Computed values

With r²SCAN+rVV10, we obtain for the Fm-3m LiF (100)/I4mm Pb₂ZrTiO₆ (110) [perovskite (100)] interface an ideal work of separation (W_sep) of 1.28 J/m², a shortest distance across the interface of 2.11 Å and an interface dipole Δ of -0.190 eV.
With r²SCAN+rVV10, we obtain for the P6₃/mmc Ru (0001)/Pnma Co₂Si (001) interface an ideal work of separation (W_sep) of 4.75 J/m², a shortest distance across the interface of 2.34 Å and a work function of Ru minus that of Co₂Si of 0.270 eV.
Calculations on the Fm-3m KCl (100)/P6₃mc BeO (10-10) interface with r²SCAN+rVV10 yield an ideal work of separation (W_sep) of 0.644 J/m², a shortest distance across the interface of 2.46 Å and an interface dipole Δ of -1.21 eV.
With r²SCAN+rVV10, we obtain for the P6₃/mmc TaS₂ (0001)/P6₃/mmc Nb₂AlC (0001) interface, lattice match 2 an ideal work of separation (W_sep) of 2.97 J/m², a shortest distance across the interface of 2.44 Å and a work function of TaS₂ minus that of Nb₂AlC of 1.36 eV.
Calculations on Rh (001) bonded to Al-terminated LiAlO₂ (101) (γ-LiAlO2 structure) with r²SCAN+rVV10 (remark: this method failed a lab check: a work of adhesion's change between two substrates) yield a separation work of 1.86 J/m², a work of adhesion (limited to the metal's work of cohesion) of 1.86 J/m² and an angle of contact of 113 degrees.
Calculations on the P6₃mc CdS (11-20)/R-3m RbLaO₂ (0001) interface with r²SCAN+rVV10 yield an ideal work of separation (W_sep) of 0.234 J/m², a shortest distance across the interface of 3.51 Å and an interface dipole Δ of 2.27 eV.
Calculations on the Pca2₁ ZrO₂ (210)/R-3c NaNO₃ (10-11) interface with r²SCAN+rVV10 yield an ideal work of separation (W_sep) of 1.04 J/m², a shortest distance across the interface of 2.21 Å and an interface dipole Δ of 0.566 eV.
With r²SCAN+rVV10, we obtain for the I4/mmm TiAl₃ (001)/Fm-3m Ni (100) interface an ideal work of separation (W_sep) of 4.91 J/m², a shortest distance across the interface of 2.32 Å and a work function of TiAl₃ minus that of Ni of -0.769 eV.
Calculations on the Pm-3m BaSnO₃ (110)/P2/c ScNbO₄ (110) interface, lattice match 2 with r²SCAN+rVV10 yield an ideal work of separation (W_sep) of 1.80 J/m², a shortest distance across the interface of 1.90 Å and an interface dipole Δ of -0.402 eV.
With r²SCAN+rVV10, we obtain for the F-43m GaP (110)/Ia-3 Y₂O₃ (110) interface an ideal work of separation (W_sep) of 1.54 J/m², a shortest distance across the interface of 1.91 Å and an interface dipole Δ of 2.78 eV.
Calculations on the Fm-3m Al (111)/Fm-3m K₂Te (111) interface with r²SCAN+rVV10 (remark: this method failed a lab check: work of separation) yield an ideal work of separation (W_sep) of 0.341 J/m².
With r²SCAN+rVV10, we obtain for the Fm-3m TiC (100)/Fd-3m Ge (100) interface (remark: this method failed a lab check: work of separation) an ideal work of separation (W_sep) of 1.34 J/m².
Calculations on the Fm-3m Au (110)/P4₂/mnm Bi₂MgO₆ (110) interface with r²SCAN+rVV10 (remark: this method failed a lab check: work of separation) yield an ideal work of separation (W_sep) of 1.56 J/m².
Calculations on Cmcm NiB(010) on P42/mnm ZnF2(110) with r²SCAN+rVV10 (remark: this method failed a lab check: work of separation) yield an ideal work of separation (W_sep) of 0.634 J/m².
With r²SCAN+rVV10, we obtain for Pna21 CdP2(100) on Pbca ZnAs(010), fit 2 an ideal work of separation (W_sep) of 0.604 J/m², a shortest distance across the interface of 2.41 Å and an interface dipole Δ of -0.503 eV.
Calculations on the P-4m2 InGaAs₂ (100) [zincblende (110)]/I-42d CdGeAs₂ (101) interface, lattice match 2 with r²SCAN+rVV10 yield an ideal work of separation (W_sep) of 0.676 J/m², a shortest distance across the interface of 2.56 Å and an interface dipole Δ of -0.103 eV.
With r²SCAN+rVV10, we obtain for I4/mmm BaO2(001) on P4mm BaTiO3(210) an ideal work of separation (W_sep) of 1.15 J/m², a shortest distance across the interface of 2.05 Å and an interface dipole Δ of -0.698 eV.
With r²SCAN+rVV10, we obtain for the Pnma CaTiO₃ (010)/I4/mmm BaO₂ (001) interface an ideal work of separation (W_sep) of 1.54 J/m², a shortest distance across the interface of 2.04 Å and an interface dipole Δ of 1.25 eV.
Calculations on the I4/mmm WSi₂ (110)/P-4m2 Si₃Ge (110) [diamond structure (100)] interface with r²SCAN+rVV10 (remark: this method failed a lab check: work of separation) yield an ideal work of separation (W_sep) of 2.66 J/m².
Calculations on Ir (111) bonded to SnO₂ (100) (rutile structure) with r²SCAN+rVV10 (remark: this method failed a lab check: a work of adhesion's change between two substrates) yield a separation work of 1.62 J/m², a work of adhesion (limited to the metal's work of cohesion) of 1.62 J/m² and an angle of contact of 116 degrees.
With r²SCAN+rVV10, we obtain for the Fm-3m KF (100)/Immm Li₂PdO₂ (001) interface, lattice match 2 an ideal work of separation (W_sep) of 0.866 J/m², a shortest distance across the interface of 1.97 Å and an interface dipole Δ of -2.01 eV.
Calculations on the I4₁/amd MoB (001)/Fm-3m CaO (100) interface with r²SCAN+rVV10 (remark: this method failed a lab check: work of separation) yield an ideal work of separation (W_sep) of 0.873 J/m².
Calculations on the P4₂/mnm IrO₂ (100)/Fm-3m ThP (100) interface, lattice match 2 with r²SCAN+rVV10 yield an ideal work of separation (W_sep) of 3.94 J/m², a shortest distance across the interface of 2.15 Å and a work function of IrO₂ minus that of ThP of 3.32 eV.
With r²SCAN+rVV10, we obtain for Pnma YAlO3(100) on Ia-3 Y2O3(110), fit 2 an ideal work of separation (W_sep) of 1.84 J/m², a shortest distance across the interface of 2.19 Å and an interface dipole Δ of 1.37 eV.
Calculations on the Fm-3m NaF (100)/P4₂/mnm TiO₂ (100) interface with r²SCAN+rVV10 yield an ideal work of separation (W_sep) of 0.219 J/m², a shortest distance across the interface of 2.68 Å and an interface dipole Δ of -0.181 eV.
With r²SCAN+rVV10, we obtain for the P-3m1 SnSe₂ (0001)/P6₃/mmc BN (0001) interface an ideal work of separation (W_sep) of 0.297 J/m², a shortest distance across the interface of 3.42 Å and an interface dipole Δ of 0.253 eV.
Calculations on the P6₃/mmc MoS₂ (0001)/I-42m Ag₂ZnSnS₄ (001) interface with r²SCAN+rVV10 yield an ideal work of separation (W_sep) of 0.403 J/m², a shortest distance across the interface of 2.55 Å and an interface dipole Δ of -0.380 eV.
Calculations on the I4₁/amd TiO₂ (112)/I-42d CuBSe₂ (101) interface with r²SCAN+rVV10 yield an ideal work of separation (W_sep) of 0.440 J/m², a shortest distance across the interface of 1.41 Å and an interface dipole Δ of -0.00280 eV.
Calculations on the Im-3m Fe (111)/Fd-3m Si (111) interface with r²SCAN+rVV10 (remark: this method failed a lab check: work of separation) yield an ideal work of separation (W_sep) of 4.92 J/m².
With r²SCAN+rVV10, we obtain for the Fm-3m BaO (100)/P6₃/mmc MoSe₂ (0001) interface an ideal work of separation (W_sep) of 0.433 J/m², a shortest distance across the interface of 3.53 Å and an interface dipole Δ of -0.972 eV.
With r²SCAN+rVV10, we obtain for the F-43m GaSb (110)/Fm-3m PbSe (110) interface an ideal work of separation (W_sep) of 0.919 J/m², a shortest distance across the interface of 2.50 Å and an interface dipole Δ of 0.501 eV.
With r²SCAN+rVV10, we obtain for the Fm-3m NaI (100)/R-3m Ca₂AsI (10-14) interface an ideal work of separation (W_sep) of 0.614 J/m², a shortest distance across the interface of 2.91 Å and an interface dipole Δ of -0.276 eV.